{"formula": "reaction Rh(EtCp)* + O* → Rh(cyclo[C(CHCH3)CHCHCHCH])* + OH* on Rh(211)", "xc": "harmonic transition-state theory on r²SCAN+rVV10//rev-vdW-DF2", "remark": "the same calculation in rev-vdW-DF2 missed its lab check on barriers; the slab's lower magnetic state isn't used", "log10 of the forward rate constant in s⁻¹ (200 °C, per site at unit coverages)": 1.2, "log10 of the forward rate constant in s⁻¹ (300 °C, per site at unit coverages)": 3.4, "log10 of the forward rate constant in s⁻¹ (400 °C, per site at unit coverages)": 4.9, "log10 of the backward rate constant in s⁻¹ (300 °C, per site at unit coverages)": -1.6}
{"formula": "elementary step CH3OH* + * → CH2OH* + H* on Mo(321)", "xc": "harmonic transition-state theory on RPBE//rev-vdW-DF2", "log10 of the forward rate constant in s⁻¹ (200 °C)": 4.9, "log10 of the forward rate constant in s⁻¹ (300 °C)": 6.1, "log10 of the forward rate constant in s⁻¹ (400 °C)": 7.0, "log10 of the backward rate constant in s⁻¹ (300 °C, per site at unit coverages)": 0.5, "log10 of the reaction probability per collision from the gas (300 °C)": -6.6}